Computed values

Formula & Case & Theory & Remark & Result \\
\hline
the reaction CH* → C* + H* on Mo(110) & - & harmonic transition-state theory on rev-vdW-DF2 & this method missed its lab check on barriers & log10 k_fwd (s⁻¹) at 200 °C 2.3; log10 k_fwd (s⁻¹) at 300 °C 4.2; log10 k_fwd (s⁻¹) at 400 °C 5.5; log10 kb (s⁻¹ per site, unit coverages) at 300 °C 3.6 \\
elementary step CH3NC(CH2)NCH2* + O* → CH3NC(CH2)NCH* + OH* on Ru(10-11) & - & harmonic transition-state theory on RPBE//rev-vdW-DF2 & - & log10(kf/s⁻¹) at 200 °C, per site at unit coverages -1.5; log10(kf/s⁻¹) at 300 °C, per site at unit coverages 1.1; log10(kf/s⁻¹) at 400 °C, per site at unit coverages 2.9; log10 kb (s⁻¹ per site, unit coverages) at 300 °C 3.8 \\
reaction of adsorbed hfac with adsorbed CH3OH to give adsorbed Hhfac and adsorbed CH3O on Rh(211) & Hhfac: hexafluoroacetylacetone (enol), hfac: hexafluoroacetylacetonate & harmonic transition-state theory on RPBE//rev-vdW-DF2 & - & log10(kf/s⁻¹) at 200 °C, per site at unit coverages 11.0; log10(kf/s⁻¹) at 300 °C, per site at unit coverages 11.2; log10(kf/s⁻¹) at 400 °C, per site at unit coverages 11.3; log10 kb (s⁻¹ per site, unit coverages) at 300 °C 6.4 \\
reaction TiBr4* + SiCl3* → TiBr3* + SiBrCl3* on Si-terminated C49-TiSi2(021) (axes a < c < b) & - & harmonic transition-state theory on rev-vdW-DF2 & this method missed its lab check on barriers; the path may rise further; only an estimate, as no saddle converged; further bonds break past the saddle & log10(kf/s⁻¹) at 200 °C, per site at unit coverages 12.5; log10(kf/s⁻¹) at 300 °C, per site at unit coverages 12.4; log10(kf/s⁻¹) at 400 °C, per site at unit coverages 12.4 \\
step Al(CH3)(ad) + H(ad) → Al(ad) + CH4(ad) on the Al termination of RuAl(100) & - & harmonic transition-state theory on optB88-vdW//rev-vdW-DF2 & the same calculation in rev-vdW-DF2 missed its lab check on barriers; a lower minimum lies just before the saddle & log10(kf/s⁻¹) at 200 °C, per site at unit coverages -2.6; log10(kf/s⁻¹) at 300 °C, per site at unit coverages 0.2; log10(kf/s⁻¹) at 400 °C, per site at unit coverages 2.2 \\
reaction AlH(iPr-amd)* → AlH* + iPr-amd* on Cu(111) & iPr-amd: N,N'-diisopropylacetamidinate & harmonic transition-state theory on rev-vdW-DF2 & this method missed its lab check on barriers; DFT didn't follow the whole path & log10 k_fwd (s⁻¹) at 200 °C -4.5; log10 k_fwd (s⁻¹) at 300 °C -1.6; log10 k_fwd (s⁻¹) at 400 °C 0.4; log10 kb (s⁻¹ per site, unit coverages) at 300 °C 11.5 \\
reaction SiC* → C* + Si* on Ni-terminated δ-Ni2Si(100) (axes b < a < c) & - & harmonic transition-state theory on optB88-vdW//rev-vdW-DF2 & the same calculation in rev-vdW-DF2 missed its lab check on barriers; the surface itself rearranges & log10 k_fwd (s⁻¹) at 200 °C 8.7; log10 k_fwd (s⁻¹) at 300 °C 9.4; log10 k_fwd (s⁻¹) at 400 °C 9.9; log10 kb (s⁻¹ per site, unit coverages) at 300 °C 9.5 \\
PH2* → PH* + H* on the Ni/Si-terminated NiSi(010) surface (lattice parameters b < a < c) & - & harmonic transition-state theory on rev-vdW-DF2 & this method missed its lab check on barriers & log10 k_fwd (s⁻¹) at 200 °C 11.8; log10 k_fwd (s⁻¹) at 300 °C 12.0; log10 k_fwd (s⁻¹) at 400 °C 12.2; log10 kb (s⁻¹ per site, unit coverages) at 300 °C 6.6 \\
TaNF2* → TaNF* + F* on the N-terminated ε-TaN(10-11) surface & - & harmonic transition-state theory on rev-vdW-DF2 & this method missed its lab check on barriers & log10 k_fwd (s⁻¹) at 200 °C 5.4; log10 k_fwd (s⁻¹) at 300 °C 6.7; log10 k_fwd (s⁻¹) at 400 °C 7.6; log10 kb (s⁻¹ per site, unit coverages) at 300 °C 5.3 \\
the reaction acac* → CH3C(CH)O* + CH3CO* on Ir(111) & acac: acetylacetonate & harmonic transition-state theory on r2SCAN+rVV10//rev-vdW-DF2 & the same calculation in rev-vdW-DF2 missed its lab check on barriers & log10 k_fwd (s⁻¹) at 200 °C 9.0; log10 k_fwd (s⁻¹) at 300 °C 9.7; log10 k_fwd (s⁻¹) at 400 °C 10.2; log10 kb (s⁻¹ per site, unit coverages) at 300 °C 1.2 \\
the reaction chain-C6* → CCCC* + C2* on Si-terminated NiSi2(111) & chain-C6: a chain of bare carbon atoms & harmonic transition-state theory on rev-vdW-DF2 & this method missed its lab check on barriers; the surface itself rearranges & log10 k_fwd (s⁻¹) at 200 °C -4.8; log10 k_fwd (s⁻¹) at 300 °C -1.4; log10 k_fwd (s⁻¹) at 400 °C 0.9; log10 kb (s⁻¹ per site, unit coverages) at 300 °C 7.4 \\
reaction Mo(N(CH3)2)4(NH)* → Mo(HN(CH3)2)(N(CH3)2)3N* on Mo/N-terminated β-Mo2N(001) & - & harmonic transition-state theory on RPBE//rev-vdW-DF2 & - & log10 k_fwd (s⁻¹) at 200 °C -3.2; log10 k_fwd (s⁻¹) at 300 °C -0.4; log10 k_fwd (s⁻¹) at 400 °C 1.6; log10(k_−1/s⁻¹), reverse step, T = 300 °C 5.3 \\